TiSc2N2 (R-3m, #166), keeping the Sc2ZrN2 lattice | PBEsol | ρ0 × λ (∥ c) 90.48 10⁻¹⁶ Ω m²
MnNi4Ge3 (Im-3m, #229) | LDA (remark: not the ground state) | density of states N(E) averaged over approximately EF ± 0.2 eV 0.686 states/eV per atom | spin polarization ratio near the Fermi energy -18.28 % | largest single-site spin moment (m_max) 3.072 Bohr magnetons